Calculated properties

Task: estimate the LDA on r2SCAN+rVV10 geometries result for an unsupported (111) nanosheet comprising 5 cationic layers of c-ZrO₂ (Fm-3m) (with 2 × (O replaced by 2 F) on each face per 45 Å² cell) (remark: not checked against measurements; the film left that phase as it relaxed, and what it became depends on the search).
Answer: slab excess energy over the bulk crystal and isolated HF and H₂O at 0 K, divided by the combined area of both faces -0.323 J/m², energy with respect to the bulk monoclinic (P21/c) phase and isolated HF and H₂O molecules at 0 K 4.8 meV per cation and absolute difference in E_vac between the top and bottom surfaces 0.00 eV